Relaxed structures from a DFT study of a Si vacancy near the interface of Si3N4 on Si(001)

They can include metastable forms and reference structures, such as a clean host or a free molecule. Learned potentials proposed many of the starting structures, and made any amorphous part.

A periodic cell (H18N72Si162), relaxed in HSE06:
252
Lattice="11.5491 0 0 0 11.5491 0 0.5542 0.4135 28.1478" pbc="T T T"
N 6.838 3.529 0.022
Si 6.561 8.945 0.029
N 11.383 5.038 0.108
N 6.542 10.631 0.118
H 0.019 6.023 0.244
N 4.023 3.974 0.436
N 4.146 0.254 0.551
Si 9.696 0.428 0.836
Si 9.727 8.442 0.946
Si 9.909 4.534 0.984
Si 2.472 3.495 1.137
Si 5.616 3.8 1.202
Si 2.547 11.54 1.229
Si 2.827 7.705 1.355
Si 5.625 11.409 1.395
Si 5.225 7.815 1.556
Si 9.963 2.339 2.236
Si 2.124 5.646 2.373
Si 9.765 6.353 2.392
Si 5.886 5.782 2.525
Si 9.634 10.155 2.492
Si 5.981 1.904 2.568
Si 2.174 9.633 2.57
Si 2.273 1.816 2.697
Si 5.712 9.666 2.924
Si 8.029 2.11 3.733
Si 0.178 5.996 3.732
Si 0.206 2.102 3.805
Si 7.877 5.987 3.797
Si 0.109 9.829 3.777
Si 3.972 5.719 3.909
Si 7.825 9.786 3.955
Si 4.148 1.888 4.062
Si 3.842 9.685 4.223
Si 7.939 4.006 5.148
Si 0.179 0.164 5.21
Si 7.905 0.203 5.231
Si 0.188 4.04 5.155
Si 0.178 7.868 5.165
Si 4.064 3.868 5.329
Si 3.96 7.646 5.327
Si 7.857 7.826 5.257
Si 4.012 11.615 5.495
Si 9.82 0.097 6.617
Si 2.084 3.944 6.603
Si 6.038 3.937 6.6
Si 9.831 3.959 6.568
Si 2.039 7.766 6.635
Si 5.941 7.757 6.617
Si 9.815 7.782 6.575
Si 2.031 0.12 6.708
Si 6.021 11.642 6.684
Si 5.993 2.026 8.006
Si 9.821 2.032 7.979
Si 2.071 2.052 8.028
Si 2.085 5.849 7.991
Si 5.997 5.847 7.982
Si 9.823 5.864 7.964
Si 2.094 9.68 8
Si 5.987 9.669 7.992
Si 9.822 9.686 7.979
Si 4.045 2.015 9.348
Si 4.052 5.849 9.316
Si 4.048 9.659 9.339
Si 7.899 1.982 9.377
Si 11.722 2.017 9.394
Si 7.906 5.848 9.358
Si 11.73 5.83 9.354
Si 0.193 9.637 9.374
Si 7.896 9.636 9.367
Si 4.058 3.949 10.702
Si 7.881 3.922 10.718
Si 11.747 3.947 10.748
Si 4.066 7.73 10.738
Si 0.22 11.584 10.689
Si 4.055 11.586 10.67
Si 7.89 11.564 10.719
Si 7.897 7.733 10.782
Si 11.756 7.707 10.769
Si 9.853 11.506 12.029
Si 2.158 11.557 12.05
Si 9.803 3.91 12.055
Si 2.161 3.955 12.08
Si 5.957 3.952 12.104
Si 2.159 7.671 12.13
Si 9.829 7.695 12.138
Si 5.94 11.553 12.081
Si 5.96 7.715 12.173
Si 9.853 1.919 13.278
Si 2.199 1.982 13.331
Si 5.936 1.974 13.369
Si 2.14 9.62 13.431
Si 9.765 5.755 13.502
Si 9.907 9.63 13.478
Si 5.962 9.653 13.532
Si 2.176 5.774 13.601
Si 5.94 5.804 13.617
Si 11.797 1.838 14.58
Si 7.926 1.883 14.567
Si 4.048 2.032 14.797
Si 11.694 5.732 14.817
Si 7.974 9.631 14.795
Si 11.838 9.413 14.87
Si 3.985 9.624 14.898
Si 7.888 5.76 14.976
Si 4.076 5.827 15.141
Si 11.701 3.68 16.002
Si 0.454 11.5 15.959
Si 7.973 11.636 16.029
Si 7.922 3.62 16.086
Si 3.858 11.644 16.082
Si 0.573 7.477 16.289
Si 8.054 7.772 16.26
Si 4.088 3.772 16.471
Si 4.225 7.855 16.494
N 2.145 11.77 16.702
H 10.085 9.579 17.217
Si 9.85 3.042 17.311
Si 9.966 0.54 17.359
Si 10.085 8.073 17.379
Si 6.006 11.639 17.422
Si 6.194 3.171 17.641
Si 1.905 3.621 17.565
Si 6.235 8.437 17.564
Si 1.759 1.284 17.943
H 1.124 8.996 18.035
N 3.557 7.753 18.137
N 6.211 10.09 18.194
N 6.242 1.525 18.472
N 9.79 3.986 18.846
Si 2.055 8.177 18.818
N 6.644 4.304 18.926
N 1.307 4.594 18.915
H 6.952 10.127 18.907
N 6.096 7.41 18.97
N 1.077 0.489 19.213
N 4.054 5.272 19.34
H 6.913 6.96 19.35
Si 4.517 6.959 19.385
Si 9.904 11.085 19.579
Si 8.219 4.068 19.66
Si 11.316 4.256 19.704
Si 9.884 8.634 19.678
N 11.156 9.852 19.844
Si 2.422 5.339 20.04
N 8.681 9.944 20.012
Si 5.329 4.376 20.135
N 1.809 6.988 20.108
N 2.406 9.396 20.094
Si 1.151 10.507 20.147
Si 6.373 1.753 20.217
Si 11.891 1.214 20.629
N 7.799 2.652 20.639
N 11.896 2.885 20.614
N 10.25 0.732 20.719
N 5.061 2.792 20.684
H 9.573 1.477 20.856
H 6.107 8.9 20.927
N 9.217 7.745 21.016
N 8.388 5.077 21.068
N 4.176 7.334 21.121
H 3.834 10.421 21.079
N 11.003 5.165 21.198
Si 2.653 8.109 21.228
N 5.966 0.657 21.51
N 5.686 5.2 21.615
H 6.485 5.817 21.627
Si 8.296 9.221 21.579
N 1.219 11.549 21.561
N 2.869 4.744 21.672
Si 9.591 6.176 21.682
N 6.574 9.338 21.719
Si 8.252 3.648 22.004
Si 11.21 3.611 22.014
Si 4.208 5.892 22.143
N 3.958 10.623 22.074
Si 4.862 1.883 22.154
N 3.142 1.774 22.329
Si 5.689 10.69 22.334
N 9.759 2.916 22.404
H 11.443 8.868 22.437
Si 2.634 11.669 22.532
Si 2.464 3.342 22.703
N 11.237 8.015 22.943
N 2.295 8.344 22.855
H 11.098 11.461 22.884
N 0.804 3.176 23.163
N 8.936 9.572 23.204
N 9.292 6.418 23.424
N 7.93 3.847 23.715
N 5.413 2.064 23.816
Si 1.098 7.562 23.759
Si 9.785 8.111 23.802
N 8.228 1.004 23.872
Si 9.089 2.484 23.91
N 4.192 6.087 23.869
N 10.892 11.516 23.879
N 1.372 5.931 24.022
N 6.089 10.877 24.029
N 2.203 11.007 24.079
H 4.419 7.966 24.205
Si 2.67 9.351 24.243
Si 9.215 11.112 24.18
N 3.087 3.67 24.255
Si 6.59 0.941 24.467
Si 8.368 5.353 24.486
H 0.595 5.458 24.477
N 4.282 8.878 24.632
Si 2.812 5.324 24.711
Si 11.994 2.854 24.796
N 7.028 6.341 24.877
Si 0.771 11.614 24.876
N 10.293 2.598 25.038
Si 4.415 2.865 25.018
Si 5.459 5.721 24.979
N 1.381 8.525 25.182
Si 5.54 9.809 25.274
N 10.094 8.442 25.516
N 1.244 1.593 25.56
N 5.188 4.211 25.733
N 8.771 10.859 25.848
N 11.946 4.202 25.852
N 9.089 4.911 26.018
N 6.571 1.065 26.208
Si 10.321 3.789 26.235
Si 11.668 9.071 26.216
N 11.852 10.756 26.211
N 3.893 1.8 26.286
N 6.973 8.858 26.282
Si 8.814 9.248 26.339
Si 6.755 7.099 26.441
N 2.793 5.397 26.459
N 5.168 6.571 26.542
N 4.74 10.628 26.503
Si 2.283 1.774 26.949
Si 7.987 0.4 27.042
Si 5.012 0.691 26.974
Si 4.421 5.109 27.041
H 3.999 10.109 26.952
Si 1.404 4.632 27.142
H 10.303 3.262 27.604
Si 8.555 5.087 27.685
N 7.759 6.588 27.696
N 9.043 1.31 27.917
N 2.042 3.24 27.93
Si 11.997 11.064 27.878
N 8.848 8.996 28.044
N 11.623 9.209 28.008
N 2.022 11.927 27.998
H 7.738 2.98 28.12
H 8.364 7.315 28.065
H 3.001 8.271 28.07

A periodic cell (H18N72Si162, charge -1, net moment 1 μB), relaxed in HSE06:
252
Lattice="11.5491 0 0 0 11.5491 0 0.5542 0.4135 28.1478" pbc="T T T"
N 6.838 3.528 0.022
Si 6.56 8.943 0.019
N 11.384 5.037 0.106
N 6.541 10.629 0.115
H 0.018 6.023 0.24
N 4.022 3.975 0.431
N 4.145 0.254 0.546
Si 9.695 0.427 0.831
Si 9.727 8.443 0.938
Si 9.908 4.534 0.98
Si 2.471 3.496 1.132
Si 5.614 3.801 1.2
Si 2.546 11.541 1.224
Si 2.83 7.705 1.357
Si 5.625 11.407 1.391
Si 5.228 7.815 1.555
Si 9.962 2.338 2.234
Si 2.126 5.647 2.374
Si 9.767 6.353 2.391
Si 5.887 5.781 2.525
Si 9.636 10.154 2.489
Si 5.98 1.903 2.566
Si 2.176 9.634 2.571
Si 2.274 1.817 2.695
Si 5.714 9.667 2.922
Si 8.028 2.11 3.734
Si 0.179 5.996 3.734
Si 0.207 2.102 3.804
Si 7.879 5.988 3.798
Si 0.111 9.829 3.779
Si 3.975 5.719 3.912
Si 7.828 9.786 3.956
Si 4.148 1.888 4.062
Si 3.846 9.686 4.225
Si 0.181 0.165 5.212
Si 7.907 0.203 5.234
Si 0.191 4.04 5.158
Si 7.941 4.006 5.152
Si 0.181 7.868 5.168
Si 4.066 3.869 5.333
Si 3.963 7.647 5.332
Si 7.86 7.826 5.26
Si 4.014 11.616 5.497
Si 9.823 0.098 6.62
Si 2.086 3.944 6.608
Si 6.04 3.938 6.606
Si 9.833 3.959 6.572
Si 2.042 7.766 6.641
Si 5.944 7.758 6.624
Si 9.819 7.783 6.58
Si 2.034 0.12 6.713
Si 6.023 11.644 6.689
Si 5.997 2.027 8.014
Si 9.825 2.032 7.985
Si 2.074 2.052 8.034
Si 2.088 5.849 7.999
Si 6.001 5.847 7.992
Si 9.828 5.864 7.97
Si 2.098 9.681 8.007
Si 5.99 9.671 7.999
Si 9.826 9.687 7.985
Si 4.054 5.849 9.327
Si 4.051 9.66 9.348
Si 4.048 2.016 9.358
Si 7.904 1.983 9.385
Si 11.726 2.017 9.403
Si 0.185 5.83 9.364
Si 7.912 5.848 9.368
Si 0.197 9.639 9.383
Si 7.9 9.638 9.373
Si 4.06 3.949 10.715
Si 7.89 3.922 10.73
Si 4.067 7.731 10.749
Si 0.226 11.585 10.701
Si 4.058 11.587 10.681
Si 7.898 11.565 10.729
Si 11.753 3.946 10.76
Si 7.905 7.737 10.79
Si 11.759 7.709 10.779
Si 9.859 11.507 12.043
Si 5.963 3.949 12.114
Si 9.811 3.907 12.073
Si 2.165 3.951 12.098
Si 2.159 7.673 12.145
Si 2.163 11.559 12.066
Si 5.946 11.555 12.09
Si 5.967 7.716 12.178
Si 9.834 7.702 12.152
Si 9.87 1.915 13.3
Si 2.204 1.98 13.356
Si 5.939 1.972 13.383
Si 2.14 9.622 13.448
Si 9.776 5.761 13.513
Si 9.923 9.634 13.499
Si 5.968 9.652 13.537
Si 2.176 5.776 13.615
Si 5.944 5.806 13.623
Si 11.807 1.835 14.616
Si 7.932 1.876 14.576
Si 4.058 2.03 14.819
Si 11.697 5.728 14.84
Si 7.98 9.64 14.803
Si 0.301 9.46 14.908
Si 3.994 9.638 14.901
Si 7.893 5.755 14.98
Si 4.082 5.818 15.149
Si 11.723 3.682 16.026
Si 0.494 11.532 16.042
Si 7.926 3.616 16.094
Si 3.846 11.644 16.114
Si 7.978 11.638 16.053
Si 0.576 7.49 16.294
Si 8.057 7.772 16.259
Si 4.062 3.775 16.491
Si 4.229 7.858 16.484
N 2.158 11.756 16.726
H 10.076 9.578 17.225
Si 9.859 3.032 17.31
Si 9.981 0.531 17.368
Si 10.085 8.071 17.383
Si 5.993 11.642 17.42
Si 6.184 3.173 17.635
Si 1.901 3.521 17.594
Si 6.235 8.441 17.561
H 1.139 9.043 18.024
Si 2.173 1.201 18.144
N 3.559 7.762 18.129
N 6.209 10.09 18.194
N 6.254 1.528 18.469
N 9.79 3.984 18.844
Si 2.05 8.188 18.796
N 6.646 4.306 18.926
N 1.309 4.59 18.909
H 6.955 10.127 18.902
N 6.096 7.412 18.968
N 1.02 0.458 19.162
N 4.057 5.278 19.342
H 6.908 6.933 19.321
Si 4.513 6.965 19.376
Si 9.901 11.075 19.576
Si 8.222 4.062 19.654
Si 11.324 4.25 19.691
Si 9.877 8.626 19.681
N 11.145 9.831 19.863
Si 2.416 5.339 20.02
N 8.671 9.933 20.014
Si 5.332 4.382 20.132
N 1.807 6.992 20.091
N 2.403 9.4 20.085
Si 1.143 10.514 20.119
Si 6.37 1.754 20.207
Si 11.882 1.199 20.577
N 7.799 2.647 20.637
N 11.887 2.873 20.604
N 10.238 0.717 20.727
N 5.07 2.801 20.692
H 9.56 1.462 20.849
H 6.099 8.893 20.931
N 9.209 7.736 21.023
N 8.386 5.07 21.067
N 4.171 7.341 21.116
H 3.818 10.409 21.078
N 11.003 5.157 21.195
Si 2.644 8.113 21.209
N 5.963 0.659 21.507
N 1.211 11.554 21.547
N 5.685 5.208 21.616
H 6.477 5.835 21.622
Si 8.287 9.214 21.573
N 2.864 4.75 21.666
Si 9.591 6.166 21.677
N 6.565 9.333 21.723
Si 8.249 3.642 21.998
Si 11.208 3.597 21.999
Si 4.86 1.886 22.146
Si 4.201 5.897 22.131
N 3.95 10.624 22.07
N 3.141 1.779 22.327
Si 5.681 10.692 22.323
N 9.756 2.913 22.406
H 11.432 8.854 22.406
Si 2.62 11.675 22.51
Si 2.46 3.346 22.691
N 2.291 8.345 22.843
N 11.233 8.016 22.937
H 11.094 11.476 22.874
N 0.802 3.182 23.158
N 8.927 9.567 23.205
N 9.293 6.412 23.424
N 7.926 3.842 23.715
Si 1.096 7.566 23.748
N 5.41 2.065 23.814
Si 9.781 8.108 23.792
N 8.225 1.002 23.873
Si 9.087 2.483 23.907
N 4.187 6.09 23.864
N 10.888 11.517 23.872
N 1.369 5.937 24.02
N 6.083 10.878 24.023
N 2.2 11.014 24.068
N 3.082 3.672 24.249
H 4.413 7.969 24.197
Si 2.666 9.358 24.223
Si 9.212 11.109 24.172
Si 6.586 0.941 24.459
Si 8.366 5.349 24.479
H 0.586 5.458 24.456
N 4.276 8.88 24.627
Si 2.808 5.326 24.703
Si 11.993 2.856 24.787
N 7.026 6.337 24.875
Si 0.769 11.615 24.864
N 10.292 2.595 25.036
Si 4.41 2.867 25.009
Si 5.454 5.721 24.969
N 1.38 8.53 25.172
Si 5.533 9.812 25.263
N 10.094 8.44 25.51
N 1.24 1.594 25.556
N 5.184 4.212 25.728
N 11.943 4.201 25.849
N 8.772 10.858 25.845
N 9.087 4.909 26.016
N 6.569 1.063 26.204
Si 10.32 3.787 26.23
Si 11.668 9.073 26.204
N 11.851 10.759 26.203
N 3.891 1.801 26.282
N 6.972 8.856 26.28
Si 8.814 9.246 26.332
Si 6.753 7.096 26.435
N 2.791 5.397 26.455
N 5.165 6.571 26.538
N 4.74 10.626 26.501
Si 2.28 1.774 26.942
H 3.988 10.112 26.936
Si 7.986 0.398 27.036
Si 5.01 0.691 26.967
Si 4.419 5.109 27.034
Si 1.402 4.632 27.137
H 10.303 3.265 27.601
Si 8.554 5.086 27.68
N 7.755 6.585 27.693
N 9.038 1.308 27.916
N 2.04 3.24 27.927
Si 11.996 11.064 27.87
N 8.847 8.994 28.039
N 11.622 9.211 28.001
N 2.021 11.928 27.995
H 7.738 2.978 28.119
H 8.362 7.313 28.059
H 3.002 8.271 28.073

A periodic cell (H18N72Si162, charge -2), relaxed in HSE06:
252
Lattice="11.5491 0 0 0 11.5491 0 0.5542 0.4135 28.1478" pbc="T T T"
N 6.844 3.528 0.026
Si 6.567 8.94 0.019
N 11.39 5.033 0.105
N 6.551 10.626 0.118
H 0.027 6.018 0.244
N 4.026 3.971 0.434
N 4.15 0.249 0.548
Si 9.699 0.427 0.835
Si 9.732 8.443 0.943
Si 9.913 4.532 0.98
Si 2.474 3.495 1.133
Si 5.619 3.8 1.202
Si 2.55 11.54 1.225
Si 2.827 7.707 1.353
Si 5.63 11.405 1.392
Si 5.227 7.816 1.551
Si 9.961 2.339 2.238
Si 2.122 5.649 2.37
Si 9.766 6.352 2.39
Si 5.883 5.784 2.525
Si 9.633 10.154 2.492
Si 5.978 1.902 2.568
Si 2.17 9.635 2.568
Si 2.27 1.817 2.694
Si 5.71 9.665 2.923
Si 8.024 2.114 3.737
Si 0.175 5.999 3.735
Si 0.203 2.105 3.808
Si 7.875 5.992 3.799
Si 0.106 9.832 3.782
Si 3.967 5.724 3.908
Si 7.822 9.789 3.958
Si 4.142 1.891 4.061
Si 3.838 9.69 4.221
Si 0.171 0.168 5.216
Si 7.896 0.207 5.236
Si 0.18 4.044 5.161
Si 7.93 4.012 5.154
Si 0.171 7.87 5.172
Si 4.051 3.873 5.328
Si 3.948 7.653 5.328
Si 7.85 7.829 5.263
Si 4 11.62 5.494
Si 9.81 0.104 6.624
Si 6.021 3.946 6.601
Si 2.075 3.951 6.61
Si 9.82 3.966 6.577
Si 2.032 7.773 6.644
Si 5.926 7.765 6.62
Si 9.807 7.788 6.586
Si 2.023 0.126 6.715
Si 6.006 0.1 6.687
Si 5.971 2.035 8.006
Si 9.806 2.039 7.989
Si 2.059 2.059 8.037
Si 2.074 5.855 8.002
Si 5.971 5.855 7.985
Si 9.809 5.87 7.98
Si 2.082 9.688 8.011
Si 5.967 9.678 7.997
Si 9.809 9.694 7.99
Si 4.035 5.858 9.339
Si 4.031 2.024 9.363
Si 7.873 1.993 9.377
Si 11.709 2.026 9.405
Si 11.722 5.837 9.37
Si 7.875 5.858 9.358
Si 7.874 9.647 9.37
Si 11.729 9.649 9.388
Si 4.033 9.671 9.357
Si 7.846 3.934 10.717
Si 4.038 3.954 10.725
Si 4.036 11.598 10.693
Si 7.856 11.578 10.72
Si 11.758 11.596 10.706
Si 11.739 3.952 10.766
Si 4.042 7.743 10.762
Si 7.859 7.743 10.782
Si 11.743 7.719 10.783
Si 9.771 3.927 12.04
Si 9.819 11.53 12.016
Si 2.149 3.946 12.118
Si 5.936 3.95 12.132
Si 9.793 7.7 12.121
Si 2.142 11.573 12.081
Si 5.919 11.564 12.108
Si 2.139 7.697 12.166
Si 5.935 7.741 12.202
Si 9.82 1.946 13.263
Si 2.188 1.98 13.395
Si 5.898 1.973 13.412
Si 9.853 9.64 13.435
Si 9.746 5.766 13.492
Si 2.123 9.647 13.476
Si 2.161 5.786 13.619
Si 5.916 5.818 13.63
Si 5.907 9.675 13.583
Si 7.912 1.881 14.577
Si 11.737 1.866 14.583
Si 11.665 5.73 14.814
Si 11.755 9.485 14.825
Si 7.954 9.656 14.793
Si 4.038 2.004 14.883
Si 7.875 5.762 14.975
Si 3.946 9.723 14.989
Si 4.064 5.828 15.165
Si 11.718 3.698 16.023
Si 0.355 11.538 15.97
Si 7.918 3.623 16.094
Si 7.997 11.645 16.058
Si 0.547 7.541 16.192
Si 8.045 7.783 16.247
Si 3.786 11.714 16.323
Si 4.043 3.781 16.499
Si 4.202 7.877 16.484
N 1.974 11.713 16.604
H 10.062 9.583 17.234
Si 9.859 3.041 17.3
Si 9.965 0.55 17.35
Si 10.084 8.074 17.361
Si 6.015 11.646 17.387
Si 6.176 3.165 17.632
Si 1.894 3.474 17.598
Si 6.223 8.45 17.55
Si 2.292 1.118 18.025
N 3.548 7.726 18.143
H 1.072 8.861 18.076
N 6.232 10.092 18.186
N 6.282 1.527 18.465
N 9.803 3.982 18.849
N 6.656 4.303 18.927
N 1.317 4.601 18.903
Si 2.07 8.152 18.86
H 6.992 10.125 18.877
N 6.101 7.413 18.96
N 1.171 0.459 19.18
H 6.917 6.925 19.291
N 4.073 5.265 19.363
Si 4.528 6.95 19.38
Si 9.938 11.087 19.548
Si 8.233 4.06 19.648
Si 11.343 4.25 19.687
Si 9.918 8.634 19.669
N 11.187 9.845 19.835
Si 2.429 5.314 20.029
N 8.716 9.942 20.017
Si 5.351 4.368 20.135
N 1.831 6.964 20.146
N 2.426 9.377 20.114
Si 1.189 10.52 20.119
Si 6.387 1.746 20.195
Si 0.41 1.203 20.543
N 7.81 2.647 20.639
N 11.923 2.879 20.606
N 10.303 0.737 20.681
N 5.083 2.788 20.692
H 9.635 1.491 20.79
H 6.138 8.902 20.913
N 9.25 7.742 21.023
N 8.399 5.072 21.066
N 4.205 7.327 21.134
H 3.84 10.397 21.087
N 11.016 5.151 21.2
Si 2.678 8.093 21.24
N 5.985 0.653 21.509
N 5.709 5.182 21.63
H 6.491 5.822 21.621
Si 8.322 9.218 21.562
N 1.221 11.538 21.572
N 2.884 4.728 21.678
Si 9.608 6.163 21.669
N 6.597 9.332 21.715
Si 8.264 3.641 21.992
Si 11.226 3.587 21.994
Si 4.878 1.875 22.142
Si 4.223 5.874 22.133
N 3.974 10.613 22.079
N 3.16 1.765 22.337
Si 5.706 10.686 22.317
N 9.771 2.909 22.402
H 11.461 8.858 22.416
Si 2.637 11.66 22.515
Si 2.475 3.33 22.695
N 2.32 8.335 22.87
H 11.118 11.482 22.874
N 11.258 8.025 22.954
N 0.815 3.175 23.162
N 8.946 9.567 23.207
N 9.308 6.414 23.422
N 7.944 3.841 23.713
N 5.426 2.058 23.817
Si 1.115 7.562 23.763
Si 9.797 8.108 23.791
N 8.24 0.998 23.877
Si 9.102 2.48 23.9
N 4.202 6.076 23.869
N 10.905 11.516 23.872
N 1.383 5.931 24.026
N 6.103 10.87 24.024
N 2.221 11.005 24.083
H 4.434 7.965 24.199
Si 2.687 9.351 24.242
Si 9.229 11.106 24.171
N 3.091 3.66 24.258
H 0.597 5.447 24.449
Si 6.601 0.935 24.458
Si 8.382 5.348 24.474
N 4.295 8.868 24.644
Si 2.822 5.315 24.702
Si 12.002 2.849 24.786
N 7.038 6.331 24.877
Si 0.784 11.609 24.865
N 10.301 2.59 25.037
Si 4.423 2.858 25.009
Si 5.468 5.71 24.972
N 1.398 8.522 25.193
Si 5.552 9.808 25.265
N 10.106 8.435 25.515
N 1.249 1.589 25.559
N 5.197 4.202 25.734
N 8.785 10.855 25.847
N 11.952 4.195 25.851
N 9.098 4.907 26.017
N 6.579 1.057 26.205
Si 10.329 3.782 26.228
Si 11.678 9.069 26.21
N 11.858 10.755 26.206
N 3.902 1.795 26.285
N 6.984 8.852 26.281
Si 8.826 9.243 26.333
Si 6.764 7.091 26.435
N 2.801 5.391 26.456
N 5.179 6.561 26.542
N 4.756 10.62 26.504
Si 2.289 1.771 26.941
H 4.007 10.104 26.939
Si 5.021 0.686 26.969
Si 4.428 5.101 27.035
Si 7.996 11.943 27.036
Si 1.411 4.628 27.135
H 10.309 3.262 27.601
Si 8.563 5.083 27.679
N 7.766 6.583 27.695
N 9.045 1.307 27.918
N 2.047 3.237 27.926
Si 12.001 11.064 27.871
N 8.855 8.992 28.041
N 11.628 9.212 28.008
N 2.027 11.926 27.995
H 7.741 2.978 28.121
H 8.374 7.311 28.058
H 3.002 8.274 28.068
